According to r2SCAN+U, HfV3O9 (Cc) has a calculated density of 3.61 g/cm3 and an energy relative to competing phases of 51 meV per atom.
According to DFT-r2SCAN, Ga₂Ir₃Se₄ (No. 14) has a shear modulus of elasticity of 78 GPa and an elastic modulus (E) of 195 GPa.
According to DFT-r2SCAN, thortveitite-type calcium pyroarsenate has a compression modulus of 88 GPa.
According to DFT-r2SCAN, Al₆TeO₁₂ (No. 148) has a calculated density of 4.64 g/cm3, an energy relative to competing phases of 138 meV per atom and a cohesion energy of 5.78 eV/atom.
At the DFT-r2SCAN level, Rb₃Ba₇₀(BO₃)₂₄P₂₃ (No. 164) shows an energy relative to competing phases of 21 meV per atom.
At the DFT-r2SCAN level, Ca7GeTe8F48 (Imm2) shows a calculated energy gap of 4.63 eV.
According to DFT-r2SCAN, the (2-1-11) surface of Sr3Ti14N21 (P3) has a surface energy γ of 1.22 J m⁻².
According to DFT-r2SCAN, a NdPtSb(100) slab (No. 216) has a surface energy γ of 1.04 J m⁻².
According to r2SCAN+rVV10, a SrPbS₂(10-14) slab (No. 166) has a surface energy γ of 0.46 J m⁻².
According to DFT-r2SCAN, Li₃Eu₃Te₂O₁₂ (No. 230) (remark: the magnetic order is undecided) has a net magnetic moment μ of 0.90 μB/atom.
At the DFT-HSE06 level, CaV2O5 (Pmmn) shows a calculated direct band gap of 3.33 eV.
According to DFT-PBEsol, a Nd₂NiSn(010) slab (No. 63) (no spin) has an electron work function of 3.02 eV.